Simulation summary

At the r2SCAN level, CsSbSeTe in R3m shows a V/N of 36.3 Å3/atom.

According to PBEsol, monoclinic Ba₂AgGa₂O₆ in C2/m, #12 has a reflectivity R(λ = 589 nm) of 14.09 %, a refractive index at 589 nm of 2.193, an imaginary refractive index (589 nm) of 0.121, a refractive index at 193 nm of 1.939 and an imaginary refractive index (193 nm) of 0.860.